With DD-PBE0 on HSE06 geometries, we obtain for Pd_Al in AlN (charge -2, spin 1/2, about Cs symmetry, nucleus: Al with 4 N at 1.89 Å, 5.04 Å from the atom with the most spin) a quadrupole coupling eQVzz/h of ²⁷Al of 0.13 MHz and a net spin on the atom (in its Voronoi cell) of 0.004 electrons.

Calculations on a N_O-N_O pair in theta-Al2O3 [C2/m, no. 12] (charge +1, spin 1/2, on the O site with 3 Al at a mean 1.79 Å and the O site with 3 Al at a mean 1.79 Å, about C2h symmetry, nucleus: Al with 3 O at 1.73 to 1.76 Å and 1 N at 1.99 Å, 1.99 Å from the atom with the most spin, mean of 4 alike) with DD-PBE0 on HSE06 geometries (remark: this charge is never the stable one) yield a quadrupole coupling eQVzz/h of ²⁷Al of 13.3 MHz and a net spin on the atom (in its Voronoi cell) of 0.031 electrons.